{"formula": "CaGeO8Te2", "sg": "R-3m, #166", "xc": "MACE-MPA-0 (machine-learned potential)", "V/N [Å3/atom]": 15.1}